At the HSE06 on r2SCAN geometries level, substitutional Sc on the Si site at the C core of the Lomer edge dislocation in SiC (F-43m, No. 216) (Burgers vector 1/2⟨110⟩, line along ⟨110⟩, glide plane (001), core structure: 5/7 ring, one defect per 12.3 Å of line) (remark: the same calculation in r2SCAN missed its lab check in Si; the crystal between the cell's cores is strongly sheared) shows a binding energy to the dislocation (positive if they attract, Fermi level 0.34 eV above the valence band) of 2.52 eV and a binding energy to the dislocation (positive if they attract, Fermi level 2.18 eV above the valence band) of 2.74 eV.
According to HSE06 on r2SCAN geometries, substitutional C on the Ga site at the As core of the Lomer edge dislocation in GaAs (F-43m, No. 216) (Burgers vector 1/2⟨110⟩, line along ⟨110⟩, glide plane (001), core structure: 5/7 ring, one defect per 16.0 Å of line) (remark: the same calculation in r2SCAN missed its lab check in Si; includes the potential of a charged line, which depends on the cell; the crystal between the cell's cores is strongly sheared) has a binding energy to the dislocation (positive if they attract, charge +1) of 1.21 eV.
At the HSE06 on r2SCAN geometries level, Cu on In's site at the P core of the perfect 60° dislocation in InP (F-43m, No. 216) (Burgers vector 1/2⟨110⟩, line along ⟨110⟩, glide plane (111), core structure: glide set, with a 5/7 ring and a single period, one defect per 16.7 Å of line) (remark: the same calculation in r2SCAN missed its lab check in Si; the core shifts or is rebuilt, so it depends on the defects' spacing) shows a binding energy to the dislocation (positive if they attract, charge 0) of 2.03 eV.
At the HSE06 on r2SCAN geometries level, Co dopant at an Si lattice site, 1/2⟨110⟩{001} Lomer edge dislocation, in Si (Fd-3m, No. 227) (Burgers vector 1/2⟨110⟩, line along ⟨110⟩, glide plane (001), core structure: 5/7 ring, one defect per 15.4 Å of line) (remark: the same calculation in r2SCAN missed its lab check; may be much too strong, as the cell's other dislocations add to the shear; the crystal between the cell's cores is strongly sheared) shows a binding energy to the dislocation (positive if they attract, Fermi level 0.23 eV above the valence band) of 0.86 eV.